crystal; symmetry; method; result
half-Heusler HoPtBi; -; DFT (r2SCAN); states at the Fermi level 0.015 per eV per atom
Sc6ZrSn; P4/mmm; DFT (r2SCAN); "absorption of a small sphere in water (400 to 700 nm) 20 μm²/μm³; absorption of a small sphere in water (700 to 1350 nm) 5.5 μm²/μm³"
La2SeS2; Cmc21; r2SCAN + SOC; "valence spin splitting 0.00 meV; valence spin splitting coefficient α 0.09 eV Å; conduction spin splitting 0.00 meV"
BaPt2Sn2; P21/m; DFT (r2SCAN); "interband ε2 (0.5 eV) 51; interband ε2 (0.75 eV) 50; interband ε2 (1 eV) 40; interband ε2 (1.25 eV) 32; interband ε2 (1.5 eV) 25; interband ε2 (2 eV) 15"
Pt2SnBi2; P21/m; r2SCAN+rVV10; computed band gap 0.0 eV
La4VOSe6; P63mc; DFT (r2SCAN); "quadrupole coupling size (O) 0.431 MHz; highest NQR line (O) 0.129 MHz"
CsGdHgSe3; Cmcm; r2SCAN+rVV10; "electron mass (along a) 0.26 m_e; electron mass (along c) 0.26 m_e; electron mass (along b) 0.50 m_e"
Au6InGa; P4/mmm; DFT (r2SCAN); "unscreened plasma energy of free electrons 7.61 eV; least unscreened plasma energy over polarisations 7.47 eV; plasmonic quality −ε1/ε2 at 633 nm 1.3; sunlight absorbed by an opaque piece 24 %; daylight through a 10 nm film 37 %; width of hyperbolic range 0.00 eV"
Hf2Mn2In; Cmmm; DFT (r2SCAN); "sizes of spin moments (with spin-orbit coupling, Hf) 0.27 μB; sizes of spin moments (with spin-orbit coupling, Mn) 3.41 μB"
Pb6O(BO3)3F; Pbcm; hybrid DFT (HSE06); computed band gap 3.9 eV
Y4RuAl; C2/c; DFT (r2SCAN); "electrons per atom (filled shells, Y 4d) 2.0; band centre from the Fermi level (filled shells, Y 4d) -1.58 eV; electrons per atom (filled shells, Ru 4d) 7.5; band centre from the Fermi level (filled shells, Ru 4d) -2.21 eV; electrons per atom (filled shells, Al 3p) 2.5; band centre from the Fermi level (filled shells, Al 3p) -1.55 eV"
C13H12O2S2; P-1; r2SCAN+rVV10 shifted to the HSE06 gap; "refractive index at long wavelengths 1.81; electronic permittivity 3.29; refractive index at 589 nm 1.86; birefringence at long wavelengths 0.258; birefringence at 589 nm 0.288; Abbe number 24"
NiOTe; P4/nmm; hybrid DFT (HSE06); computed band gap 0.0 eV
Pd7Cu2Au3; Fmmm; DFT (r2SCAN); "mean Bader basin volume (Pd) 15.1 Å³; mean Bader basin volume (Cu) 11.2 Å³; mean Bader basin volume (Au) 17.4 Å³"
MoRu3P2; Pmc21; DFT (r2SCAN); "nearest neighbours (Ru–P) 2.25 Å; nearest neighbours (Mo–P) 2.33 Å"
Mg2Rh3Ge2; R3m; DFT (r2SCAN); "nearest neighbours (Mg–Rh) 2.51 Å; nearest neighbours (Rh–Ge) 2.53 Å"
SrRh2Al3; Cmcm; DFT (r2SCAN); "reflectance (450 nm) 42 %; reflectance (550 nm) 52 %; reflectance (633 nm) 59 %; reflectance (650 nm) 60 %"
FePdPt2; P4/mmm; DFT (r2SCAN); mean interband ε2 from 800 to 2500 nm 41
Y2Zn2Te; P-6m2; DFT (r2SCAN); "reflectance (450 nm) 31 %; reflectance (550 nm) 25 %; reflectance (633 nm) 30 %; reflectance (650 nm) 32 %"
Ba2YCoO5; P21; r2SCAN+U; "hole mass (at 14° from the normal to the ab plane) 18 m_e; hole mass (along b) 30 m_e; hole mass (at 14° from a) 33 m_e"
Sr5InS6; C2/m; r2SCAN+rVV10; "energy above hull 82 meV/atom; cohesive energy 4.68 eV/atom; density 3.88 g/cm³"
BaAuSb; P63/mmc; r2SCAN+rVV10; states at Fermi level with spin-orbit coupling 0.03 per eV per atom
ScTi3Ir4; P4/mmm; DFT (r2SCAN); "unscreened plasma energy of free electrons 4.86 eV; least unscreened plasma energy over polarisations 3.87 eV; lowest plasmon 13.44 eV; sunlight absorbed by an opaque piece 43 %; daylight through a 10 nm film 15 %; width of hyperbolic range 0.00 eV"
NaLiCaBr4; Imma; r2SCAN+rVV10; "energy above hull 12 meV/atom; cohesive energy 3.54 eV/atom; density 3.25 g/cm³"